First-principles data

Formula & Space group & Method & Result \\
\hline
zirconium iron silicide Zr$_{2}$Fe$_{3}$Si$_{4}$ & Cmce, orthorhombic & r2SCAN & magnetic moment 0.00 μB/atom \\
intermetallic Ca$_{6}$RhAg$_{2}$ & P$\bar{6}$2m, hexagonal & r2SCAN & interband ε2 (3 eV) 4.9; interband ε2 (5 eV) 2.6 \\